Calculated properties

1,4-di-tert-butyl-1,4-diazabutadiene adsorbed on α-cristobalite SiO2(101) with 4.9 single silanols per nm², coverage 0.61 per nm², intact by r²SCAN+rVV10 (remark: this method missed its lab check) => E_slab+ads − E_slab − E_ads,free -1.12 eV
CH3CH2CH3 on the Al/Sc-terminated (111) surface of Al3Sc by RPBE//rev-vdW-DF2 (remark: the same calculation in rev-vdW-DF2 missed its lab check) => chemisorption or physisorption energy (negative if bound) 0.14 eV, E_form using CH4 gas and H2 gas as references 1.74 eV
Cl2 on the fluorinated (001) surface of monoclinic HfO2 carrying 7.6 bridging F atoms per nm², undissociated, 0.95 molecules/nm² by HSE06-D3//r²SCAN+rVV10 (remark: not checked against measurements; one of several forms of this termination; the surface is metastable, as it has a lower form) => E_slab+ads − E_slab − E_ads,free -0.57 eV
CH3CN adsorbed on Mo(110) by rev-vdW-DF2 (remark: this method missed its lab check) => chemisorption or physisorption energy (negative if bound) -3.22 eV, formation energy taking CH4(g), NH3(g) and H2(g) as reference states 0.19 eV
MeNH2 adsorbed on amorphous Al2O3 with 7.2 OH per nm², coverage 0.90 per nm², intact by RPBE-D3//r²SCAN+rVV10 (remark: not checked against measurements; one small patch, and a learned potential made the glass; the surface is metastable, as it has a lower form) => E_slab+ads − E_slab − E_ads,free -1.31 eV
atomic Cl adsorbed on Si-terminated CoSi2(111) precovered with 2.0 Co(Cp) per nm², A = 1.49 nm² by r²SCAN+rVV10//rev-vdW-DF2 (remark: the same calculation in rev-vdW-DF2 missed its lab check on clean surfaces) => chemisorption or physisorption energy (negative if bound) -3.69 eV
NEt3 adsorbed on hydroxylated monoclinic ZrO2(-111), with 4.5 bridging OH per nm², undissociated, 0.75 molecules/nm² by rev-vdW-DF2//r²SCAN+rVV10 (remark: not checked against measurements) => E_slab+ads − E_slab − E_ads,free -0.72 eV
HF* on rutile TiO2(110) fluorinated with 5.2 on-top and 5.2 bridging F per nm², undissociated, 0.87 molecules/nm² by HSE06-D3//r²SCAN+rVV10 (remark: not checked against measurements; depends on the slab's thickness; the surface is metastable, as it has a lower form) => E_slab+ads − E_slab − E_ads,free -0.24 eV